* reaction SiH4* → SiH3* + H* on Ni/Si-terminated NiSi(111) precovered with 1.9 acac per nm², 1.54 nm² cell, acac: acetylacetonate: r2SCAN+rVV10//rev-vdW-DF2 (remark: the same calculation in rev-vdW-DF2 missed its lab check on clean surfaces' barriers) activation barrier from the adsorbed reactant 0.19 eV, reverse activation barrier from the separately adsorbed products 1.43 eV, energy of the transition state relative to the gas-phase reactant -0.14 eV